SevenNet-l3i5 (machine-learned potential) run on GdMn2Si2 [I4/mmm, no. 139], -0.8% biaxial strain in the (001) plane finished: volume = 15.8 Å³ per atom